Task: estimate the rev-vdW-DF2 result for the band of the Si-H stretch of SiH3 bonded to Si (the higher in wavenumber of 2 such; one mode per cell) at the reacting site after the step Si2H6(g) → Si2H5* + H* (at the two atoms of one dimer (bare Si and bare Si)) on clean Si0.25Ge0.75(001)-2×1 (2.5 nm² cell) (remark: the product may have lower forms).
Answer: harmonic wavenumber 2130 cm-1